First-principles data

the gas-phase dissociative electron attachment e⁻ + Rh(hfac)(C2H4) → Rh(C2H4) + hfac⁻ (hfac: hexafluoroacetylacetonato) was studied in B2GP-PLYP-D3(BJ)//ωB97X-D3(BJ) (remark: not checked against measurements), where its thermochemical threshold E_th(0 K) equals -0.25 eV.
Within PBE0-D3(BJ)//ωB97X-D3(BJ), the dissociative (e,2e) ionization of gas-phase SiF3(SH) to SH⁺ and neutral SiF3 (remark: not checked against measurements) is found to have a thermochemical threshold E_th(0 K) of 14.38 eV.
the gas-phase dissociative electron attachment e⁻ + Te(tBu)2 → Te(tBu)⁻ + tBu was studied in PBE0-D3(BJ)//ωB97X-D3(BJ) (remark: not checked against measurements), where its thermochemical threshold E_th(0 K) equals 0.08 eV.
Within ωB97M-V//ωB97X-D3(BJ), the gas-phase dissociative ionization e⁻ + HfO2 → HfO + O⁺ + 2 e⁻ (remark: not checked against measurements) is found to have a thermochemical threshold E_th(0 K) of 19.06 eV.
Within CCSD(T)//ωB97X-D3(BJ), the gas-phase dissociative electron attachment e⁻ + SiF(OMe) → Si(OMe)⁻ + F (remark: not checked against measurements) is found to have a thermochemical threshold E_th(0 K) of 6.06 eV.
the gas-phase dissociative ionization e⁻ + CpH → C5H5⁺ (SMILES [C]1=CCC=C1) + H + 2 e⁻ (parent molecule: cyclopentadiene) was studied in B2GP-PLYP-D3(BJ)//ωB97X-D3(BJ) (remark: this method's mean absolute error is over its lab check's limit), where its thermochemical threshold E_th(0 K) equals 12.98 eV.
Within PBE0-D3(BJ)//ωB97X-D3(BJ), the gas-phase dissociative electron attachment e⁻ + ZnHPh → ZnH⁻ + Ph (remark: not checked against measurements) is found to have a thermochemical threshold E_th(0 K) of 2.60 eV.
the gas-phase ion-pair dissociation e⁻ + WCl(NH2) → W(NH2)⁺ + Cl⁻ + e⁻ was studied in ωB97M-V//ωB97X-D3(BJ) (remark: not checked against measurements; a ground state's spin is unsure), where its thermochemical threshold E_th(0 K) equals 7.90 eV.
the gas-phase dissociative ionization e⁻ + [InH3]2 → InH3⁺ (as loosely held pieces) + InH3 + 2 e⁻ was studied in ωB97M-V//ωB97X-D3(BJ) (remark: not checked against measurements), where its thermochemical threshold E_th(0 K) equals 10.54 eV.
Within CCSD(T)//ωB97X-D3(BJ), the gas-phase dissociative ionization e⁻ + MoO2ClI → MoO2Cl⁺ + I + 2 e⁻ (remark: not checked against measurements; some of this molecule's thresholds have a large triples correction) is found to have a thermochemical threshold E_th(0 K) of 12.14 eV.
the gas-phase dissociative electron attachment e⁻ + CH2NMe2 → MeN=CH2 + CH3⁻ (parent molecule: dimethylaminomethyl radical) was studied in ωB97M-V//ωB97X-D3(BJ) (remark: not checked against measurements), where its thermochemical threshold E_th(0 K) equals 0.82 eV.
Within CCSD(T)//ωB97X-D3(BJ), the capture of a free electron by vapor-phase NSi2H6 with dissociation to SiH3N⁻ + SiH3 (parent molecule: disilylaminyl radical) (remark: not checked against measurements) is found to have a thermochemical threshold E_th(0 K) of 2.39 eV.